Simulation summary

crystal; symmetry; case; theory; calculated minimum vertical band gap [eV]; lab value
cubic boron arsenide; F-43m; (110)-oriented surface, film thickness 16.9 Å; GGA-PBEsol; 1.441; bulk BAs (F-43m): smallest direct gap 4.12 eV (298 K, ellipsometry)
MgSc2SnO6; -; thin (10-10)-oriented layer, thickness ≈ 9 Å, indices referred to the ordered cell, In substituted for the outermost Sc; HSE; 2.257; -
BaSr5O6; C2/m; -; HSE; 4.448; -
Pb3Zn2S2Te3; Cm; (010)-oriented surface, film thickness 4.1 Å; GGA-PBEsol; 1.740; -